First-principles data

* m-GaTe: vdW-DF3-opt2 E_f -0.32 eV atom⁻¹ [observed: formation enthalpy = -78.8 kJ/mol (298 K, calorimetry)]
* Bi₂AsS in R3̄m, rhombohedral: r2SCAN+rVV10 E_f -0.08 eV atom⁻¹
* RuHg₃Mg₈S₁₂ in P1, triclinic: HSEsol E_f -1.06 eV atom⁻¹
* melilite-type Be₂Gd₂GeO₇: DFT (r2SCAN) E_f -3.08 eV atom⁻¹